Calculations on the Pt-Zn-Sn compound Pt₃Zn₅Sn₂ (space group P6₃/mmc) with PET-MAD, harmonic, on a structure that the potential relaxed and DFT didn't yield a wavenumber of the lowest-lying q = 0 optical phonon computed with an ML potential (negative for an unstable mode) of 15 1/cm, a maximum phonon frequency at Γ from a machine-learned interatomic potential (no NAC) of 216 1/cm, a lowest phonon frequency at cell-doubling wavevectors from a machine-learning potential (negative if imaginary) of 10 1/cm, a MLIP minimum phonon frequency ω_min (negative if imaginary, otherwise 0) of 0 1/cm, a highest phonon wavenumber calculated with a machine-learning force field of 230 1/cm and an average phonon frequency from a machine-learning interatomic potential of 124 1/cm.
With PET-MAD, harmonic, on a structure that the potential relaxed and DFT didn't, we obtain for strontium magnesium germanide (SrMg₅Ge₃) (space group Pnma) a wavenumber of the lowest-lying q = 0 optical phonon computed with an ML potential (negative for an unstable mode) of 60 1/cm, a maximum phonon frequency at Γ from a machine-learned interatomic potential (no NAC) of 323 1/cm, a lowest phonon frequency at cell-doubling wavevectors from a machine-learning potential (negative if imaginary) of 34 1/cm, a MLIP minimum phonon frequency ω_min (negative if imaginary, otherwise 0) of 0 1/cm, a highest phonon wavenumber calculated with a machine-learning force field of 332 1/cm and an average phonon frequency from a machine-learning interatomic potential of 179 1/cm.